DFT results

Calculations on the (404̄3) TB in WC-type TaN with GGA-PBEsol (remark: not checked against measurements; a lower structure may exist) yield an excess energy of the grain boundary per unit area of 2.799 J m⁻².
Calculations on the diamond-cubic Ge Σ17 (530)/[001] symmetric tilt GB with GGA-PBEsol (remark: not checked against measurements) yield an excess energy of the grain boundary per unit area of 0.468 J m⁻².
Calculations on the (32-51) twin boundary in hcp Zr with GGA-PBEsol (remark: the same calculation in r2SCAN missed its lab check; may depend on the cell's size) yield an excess energy of the grain boundary per unit area of 0.583 J m⁻².